## Pb3SSeTe [P2_1/m]
PET-MAD-S 1.6 (machine-learned potential) results
cell volume per atom: 35.2 A^3/atom

## CsPbBiCl6 [P312]
HSE06 results
cell volume per atom: 40.1 A^3/atom

## Y6P2Sb3As [Cm]
HSE06 results
cell volume per atom: 26.3 A^3/atom

## MoRu6Al5 [Immm]
PET-OMAD-S (machine-learned potential) results
cell volume per atom: 13.4 A^3/atom

## Ru4CoNi3 [Imm2]
PET-OMat-S (machine-learned potential) results
cell volume per atom: 12.4 A^3/atom

## Pb2Sn2TeS3 [P4/mmm]
PBEsol results
cell volume per atom: 26.8 A^3/atom

## YCuHf2N4 [Cmcm]
HSE06 results
cell volume per atom: 12.0 A^3/atom

## Hf2Zr7TiZn10 [I4mm]
PBEsol results
cell volume per atom: 17.5 A^3/atom